r²SCAN run on rhombohedral Mg-Rh-Al compound Mg₂RhAl₃ (space group R3̄m) finished: cell parameter a = 5.273 Å, c-axis lattice parameter = 12.45 Å
LDA+SOC run on Ir21AlCd2 (space group Immm) finished: mean density of states in a window of roughly ±0.4 eV centred on EF = 0.899 states/eV per atom